tetragonal WMn4 (I4/m); r²SCAN; DOS spin polarization near E_F 31.22 %; maximum atom-resolved spin moment 1.661 μ_B
cubic Y2V2O7 (Fd-3m); r²SCAN; DOS spin polarization near E_F 100 %; maximum atom-resolved spin moment 1.059 μ_B